Simulation summary

1. ZnAlPS in R3m, +1% biaxial strain in the (10-10) plane: DFT (r2SCAN) volume per atom 20 Å3/atom
2. Ru<sub>4</sub>RhPt in P-6m2: DFT (PBEsol) volume per atom 14 Å3/atom
3. Ba<sub>2</sub>CaO<sub>3</sub> in Immm: DFT (PBEsol) volume per atom 18 Å3/atom
4. TaRh2Ru in P4/mmm: DFT (PBEsol) volume per atom 14 Å3/atom